Simulation summary

r2SCAN+D3(BJ) predicts that a nanosheet of monoclinic Hf2ZrSnS8 (hafnium zirconium tin sulfide) (C2/m) (1L) has a mean nearest-neighbour distance of 2.541 angstrom, a thickness d from the bottommost to the topmost atom of 3.051 angstrom, an a-axis length of 3.650 angstrom and a lattice constant b of 12.70 angstrom.
In experiments on AgCd2GaS4 (orthorhombic, Pmn21), the optical gap is 2.15 eV (300 K). HSE12 gives tetragonal AgCd2GaS4 (silver cadmium gallium sulfide) (I-42m) a computed Eg of 2.44 eV.
DFT-HSE06 predicts that monoclinic SrCuBiS3 (strontium copper bismuth sulfide) (P2_1/m) has a computed minimum direct band gap of 1.923 eV.
DFT-HSE06 predicts that a (11-20)-oriented rhombohedral Ga3Al2PSb4 surface (R3m) (8.5 Å thick layer) (remark: doubtful: it includes the strain energy of another functional's geometry) has a surface energy σ of 0.52 J m-2.
DFT-r2SCAN gives Cd substituting for Al in Y3AlO6 (Cmc21) (1 in 4) a total spin magnetic moment of the cell of 1 μB and a largest local magnetic moment (spin contribution) of 0.482 μB.
DFT-HSE06 gives a (11-20) slab of trigonal CeTi2O6 (cerium titanium oxide) (P-31m) (7.6 Å thick layer) an ionisation energy of 7.77 eV.
DFT-r2SCAN predicts that a neutral germanium monovacancy (site 3 of 5) in orthorhombic Si8CGe7 (Pmm2) (cell size N_atoms = 32) has an average outward breathing displacement of the defect's nearest neighbours of -0.247 angstrom and a largest host-atom relaxation distance of 0.426 angstrom.
DFT-r2SCAN predicts that orthorhombic HfTiMoC2N (Imm2) has an average volume per atom of 10.8 Å³ per atom.
rev-vdW-DF2 predicts that orthorhombic MoVSe4 (molybdenum vanadium selenide) (Pmma) has a near-Fermi-level density of states (DOS, window half-width ≈ 0.4 eV) of 0.610 states/eV per atom.
DFT-PBEsol predicts that tetragonal TaNbW2Ru4Co8 (I4mm) has an average volume per atom of 12.3 Å³ per atom.
r2SCAN+rVV10 predicts that neutral zirconium on the germanium site in orthorhombic ZrTiGeSi3 (C222_1) (cell size N_atoms = 36) has a near-Fermi-level density of states (DOS, window half-width ≈ 0.4 eV) of 0.390 states/eV per atom.
DFT (LDA) gives the (10-10) surface of Ca3STe2 (P63/mmc) (11.0 Å film) (remark: doubtful: the cells may differ in a second way, such as a distortion that only some of them made, so their differences needn't come from the stated change) a computed minimum direct band gap of 0.420 eV.
MACE-MPA-0 (machine-learned potential) predicts that tetragonal Ca-Ag compound Ca2Ag (I4/mmm) has an average volume per atom of 31.4 Å³ per atom.
DFT-PBEsol gives a (100)-oriented orthorhombic Pt-Pd compound Pt4Pd3 surface (Immm) (5.5 Å thick layer) a surface energy σ of 2.24 J m-2.
DFT-PBEsol gives Nb substituting for Sc in MgSc2Si2 (P4/mbm) (1 in 12) a substitutional energy of 0.85 eV.
DFT-HSE06 gives a (100) slab of tetragonal Ti2PtSi2 (titanium platinum silicide) (P4/mbm) (15.4 Å thick layer) a work function Φ of 3.89 eV.
DFT-r2SCAN predicts that a (101) slab of tetragonal Nb5Te4 (niobium telluride) (I4/m) (10.3 Å thick layer) has a near-Fermi-level density of states (DOS, window half-width ≈ 0.2 eV) of 0.501 states/eV per atom.
DFT-PBEsol gives rhombohedral CsTmS2 (cesium thulium sulfide) (R-3m) an average volume per atom of 27.6 Å³ per atom.
r2SCAN+rVV10 gives orthorhombic Pt6Ni5Si (platinum nickel silicide) (Cmmm) an average volume per atom of 13.0 Å³ per atom.
DFT (LDA) predicts that mercury at the aluminum position in trigonal CrAlF6 (chromium aluminum fluoride) (P-31c) (site fraction 1/6) (remark: doubtful: it includes the strain energy of another functional's geometry) has a substitutional energy of 9.59 eV.
DFT-HSE06 gives a (311) slab of cubic ThS2 (thorium disulfide) (Fm-3m) (11.9 Å thick layer) a computed minimum direct band gap of 3.109 eV.
DFT-PBEsol gives Sc5B (C2/m) an average volume per atom of 21.0 Å³ per atom.
PBEsol+D3 gives the (100) surface of MgCd2Hg2S5 (Imm2) (8.2 Å film) an EA of 4.38 eV.
DFT-r2SCAN predicts that the (010) surface of Eu2CN2Cl2 (C2/m) (10.3 Å film) has a magnetization M of 2.00 μ_B/atom.